* Ni₇O₈ (P2₁/m, no. 11): HSE06 hybrid DFT Heyd–Scuseria–Ernzerhof (HSE06) energy gap E_g 1.41 eV
* MnB₂O₄ (I4̄, no. 82): HSE06 hybrid DFT Heyd–Scuseria–Ernzerhof (HSE06) energy gap E_g 5.88 eV
* CsFeF₄ (I4₁/a, no. 88): HSE06 hybrid DFT Heyd–Scuseria–Ernzerhof (HSE06) energy gap E_g 5.89 eV
* Co₃O₅ (P1̄, no. 2): HSE06 hybrid DFT Heyd–Scuseria–Ernzerhof (HSE06) energy gap E_g 1.73 eV
* KMn₄AsS₃ (Amm2, no. 38): HSE06 hybrid DFT Heyd–Scuseria–Ernzerhof (HSE06) energy gap E_g 2.27 eV
* Sr3Fe2O5 (Immm): HSE06 hybrid DFT Heyd–Scuseria–Ernzerhof (HSE06) energy gap E_g 2.23 eV
* He2CoFeF6 (P2/m): HSE06 hybrid DFT Heyd–Scuseria–Ernzerhof (HSE06) energy gap E_g 3.98 eV
* Mn₂O₃ (C2/c, no. 15): HSE06 hybrid DFT Heyd–Scuseria–Ernzerhof (HSE06) energy gap E_g 1.54 eV [experiment: Mn2O3 (ζ, perovskite, P-1): band gap 0.45 eV (direct)]
* CsRuO₃ (P6̄m2, no. 187): HSE06 hybrid DFT Heyd–Scuseria–Ernzerhof (HSE06) energy gap E_g 2.52 eV
* Cs₂InGaBr₆ (Fm3̄m, no. 225): HSE06 hybrid DFT Heyd–Scuseria–Ernzerhof (HSE06) energy gap E_g 1.02 eV
* NiFeOF3 (C2/m): HSE06 hybrid DFT Heyd–Scuseria–Ernzerhof (HSE06) energy gap E_g 3.31 eV
* Mn₂AlOsO₆ (R3, no. 146): HSE06 hybrid DFT Heyd–Scuseria–Ernzerhof (HSE06) energy gap E_g 1.87 eV